Computed values

La$_{4}$Si$_{2}$Sn$_{5}$ (P2/m, no. 10) / r2SCAN meta-GGA / average net Bader charge per La atom 1.40 e / average net Bader charge per Sn atom -0.72 e / average net Bader charge per Si atom -0.98 e
Be$_{3}$F$_{9}$MgRb (P$\bar{6}$c2, no. 188) / r2SCAN meta-GGA / calculated E$_{g}$ (direct) 8.25 eV